Crystal; Case; Functional; Remark; Electron affinity [eV]
Sb2SeTe2; freestanding sheet; MS2; doubtful; 4.59